Simulation summary

Q: What does r2SCAN+rVV10 give for the reaction O-[C4H12NSi]* + Ti(NMe2)4 → O-Ti(NMe2)3* + [C4H12NSi]NMe2 (Ti(NMe2)4 = tetrakis(dimethylamido)titanium) at a full inhibitor layer of bis(dimethylamino)dimethylsilane (bound by SiMe2(NMe2)2 + H* → SiC4H12N* + C2H7N; 2.1 per nm²) on amorphous SiO2 with 4.1×10¹⁴ OH/cm² (surface cell area 1.45 nm²) (remark: not checked against measurements; an unconfirmed saddle; one patch of a glass that a learned potential made; the slab has a lower form)?
A: The TS energy relative to separated reactants is 1.51 eV and the activation energy Ea referenced to the adsorbed state is 2.23 eV.

Q: What does rev-vdW-DF2//r2SCAN+rVV10 give for the reaction [C2H3O2]* + HfCp(NMe2)3 → NMe2* + [C2H3O2]Hf(C5H5)(NMe2)2 (HfCp(NMe2)3 = (cyclopentadienyl)tris(dimethylamido)hafnium) at a full inhibitor layer of acetic acid (bound by AcOH + NH2* → C2H3O2* + NH3; 4.3 per nm²), less one molecule per cell, on amorphous Si3N4 surface with 4.3 NH2 nm⁻² and 4.3 NH nm⁻² (surface cell area 1.16 nm²) (remark: not checked against measurements; from a constrained structure, not a true saddle; its edge-sharing tetrahedra may be unusually reactive; one patch of a glass that a learned potential made; the slab has a lower form)?
A: The TS energy relative to separated reactants is 0.91 eV and the activation energy Ea referenced to the adsorbed state is 1.63 eV.

Task: estimate the rev-vdW-DF2 on r2SCAN+rVV10 geometries result for the reaction Si-H + HCl → Si-Cl + H2 of one molecule with one Si-H bond in a-SiC:H with 42 at.% H (modeled as Si40C44H60) (at one 1.49 Å bond picked for a low transition state and for a low product, with the attacked Si bonded to 1 H and 3 C, and the leaving H to 1 Si) (remark: barely checked against measurements; the glass is a bond-switching model; probably about 0.2 eV too low, to judge by coupled cluster on molecules).
Answer: energy of the transition state with respect to the separated reactants (free molecule and glass) 0.67 eV and energy barrier relative to the most stable pre-reaction complex at the bond 0.56 eV

Q: What does HSE06-D3(BJ)//r2SCAN+rVV10 give for the reaction [C2H5O]* + Mo(NtBu)2(NMe2)2 → NMe2* + [C2H5O]Mo(NtBu)2(NMe2) (Mo(NtBu)2(NMe2)2 = bis(tert-butylimido)bis(dimethylamido)molybdenum) at a full inhibitor layer of ethanol (bound by EtOH + OH* → C2H5O* + H2O; 5.4 per nm²), less one molecule per cell, on amorphous Al2O3 with 7.2×10¹⁴ OH/cm² (surface cell area 1.11 nm²) (remark: not checked against measurements; from a constrained structure, not a true saddle; one patch of a glass that a learned potential made; the constraint may raise the top; the slab has a lower form)?
A: The TS energy relative to separated reactants is 0.92 eV.